Calculated properties

amorphous SiO2 with 4.1 OH/nm², bis(ethylcyclopentadienyl)ruthenium adsorbed on a full inhibitor layer of benzotriazole (bound by benzotriazole + OH* → C6H4N3* + H2O; 2.1 per nm²), less one molecule per cell,, 1.45 nm² cell; transition-state theory on HSE06-D3(BJ)//r2SCAN+rVV10 (remark: not checked against measurements; a better pose may have been missed; one patch of a glass that a learned potential made; the reference layer relaxed to a lower form; the slab has a lower form; with estimated vibrations); activation energy of non-dissociative desorption at 250 °C (Arrhenius): 0.82 eV; log10 of the molecular desorption rate constant in s⁻¹ at 150 °C: 8.4; log10 of the molecular desorption rate constant in s⁻¹ at 250 °C: 10.3; log10 of the molecular desorption rate constant in s⁻¹ at 350 °C: 11.6
bare NiSi(010) slab cut from the Pnma cell with b as its shortest edge, HfCl4 adsorbed on a full inhibitor layer of butanethiol (bound by BuSH → C4H9S* + H*; 4.4 per nm²), 1.13 nm² cell; transition-state theory on rev-vdW-DF2//r2SCAN+rVV10 (remark: not checked against measurements; the slab has a lower form; with estimated vibrations); activation energy of non-dissociative desorption at 250 °C (Arrhenius): 0.44 eV; log10 of the molecular desorption rate constant in s⁻¹ at 150 °C: 11.3; log10 of the molecular desorption rate constant in s⁻¹ at 250 °C: 12.3; log10 of the molecular desorption rate constant in s⁻¹ at 350 °C: 12.9
Mo(110) (clean surface), tricarbonyl(cycloheptatriene)molybdenum adsorbed on a full inhibitor layer of pyridine (bound by pyridine → C5H4N* + ½ H2; 4.6 per nm²), less one molecule per cell,, 1.54 nm² cell; transition-state theory on r2SCAN+rVV10 (remark: not checked against measurements; with estimated vibrations); activation energy of non-dissociative desorption at 250 °C (Arrhenius): 0.73 eV; log10 of the prefactor of molecular desorption in s⁻¹ at 250 °C: 17.9; log10 of the molecular desorption rate constant in s⁻¹ at 150 °C: 9.2; log10 of the molecular desorption rate constant in s⁻¹ at 250 °C: 10.9; log10 of the molecular desorption rate constant in s⁻¹ at 350 °C: 12.0
amorphous HfO2 with 6.7 OH per nm², tetrakis(ethylmethylamido)hafnium adsorbed on a full inhibitor layer of acetylacetone (enol) (bound by Hacac + OH* → C5H7O2* + H2O; 3.3 per nm²), less one molecule per cell,, 1.19 nm² cell; transition-state theory on optB88-vdW//r2SCAN+rVV10 (remark: not checked against measurements; crowded by its periodic images; one patch of a glass that a learned potential made; with estimated vibrations); activation energy of non-dissociative desorption at 250 °C (Arrhenius): 1.22 eV; log10 of the molecular desorption rate constant in s⁻¹ at 150 °C: 5.9; log10 of the molecular desorption rate constant in s⁻¹ at 250 °C: 8.7; log10 of the molecular desorption rate constant in s⁻¹ at 350 °C: 10.6